First-principles data

r²SCAN+rVV10//rev-vdW-DF2 gives Si₃H₈ on the Si-terminated (110) surface of Mo₃Si precovered with 5.9 I/nm² (A = 1.35 nm²) (remark: a rough estimate, and no saddle) a barrier to passage of the molecule through the surface layer, measured from the gas phase of 0.74 eV.